DFT results

coherently strained Al<sub>0.25</sub>Ga<sub>0.75</sub>N on GaN(0001), Ga atom (bonded to 3 N at 1.93 to 1.94 Å; 2.0 Å from the defect's centre; 3.6 Å into the GaN from the interface at the Ga face (0001) of GaN) at an N vacancy (charge +1; 4.2 Å into the GaN from the interface at the Ga face (0001) of GaN) in a stack / HSE06 (remark: one small model of the interface; the alloy is an ordered stand-in) / intrinsic-atomic-orbital (IAO) charge of Ga (ground state): 0.69 e
amorphous Al<sub>2</sub>O<sub>3</sub> on an amorphous InGaZnO<sub>4</sub> substrate, Ga atom (bonded to 3 O at 1.78 to 1.89 Å and 1 N at 1.96 Å; bonded to the added N; 4.2 Å into the amorphous InGaZnO4 from the interface) at an O vacancy with added N (charge +4; spin moment 1 μB; 3.4 Å into the amorphous InGaZnO4 from the interface) in a stack / HSE06 (remark: one small model of the interface; includes a wider rearrangement of the stack; an unsure alignment; atoms move off their sites; the defect has rebonded away from its first site) / intrinsic-atomic-orbital (IAO) charge of Ga (ground state): 0.98 e